Simulation summary

Task: estimate the HSE06 on r2SCAN geometries result for a Ga atom (bonded to 5 O; 3.38 Å from the defect) at an O vacancy (charge +2; the missing O was bonded to 3 Ga; nearest metals Ga at 2.0 Å, Ga at 2.0 Å, Ga at 2.3 Å, Ga at 2.8 Å and Ga at 3.0 Å) in indium gallium oxide (amorphous, 1 In per 5 Ga) (remark: such values missed their lab check; a learned potential made the glass).
Answer: ⁷¹Ga QCC (C_Q) 22.6 MHz

Q: What does HSE06 on r2SCAN geometries give for a Ga atom (bonded to 4 O; to 5 O without the defect; 2.45 Å from the defect) at an O vacancy (charge 0; the missing O was bonded to 3 Ga; nearest metals Ga at 1.5 Å, Ga at 1.5 Å, Ga at 2.4 Å, Ga at 3.0 Å and Ga at 3.0 Å) in indium gallium oxide (amorphous, 1 In per 2 Ga) (remark: such values missed their lab check; a learned potential made the glass)?
A: The ⁷¹Ga QCC (C_Q) is 24.2 MHz.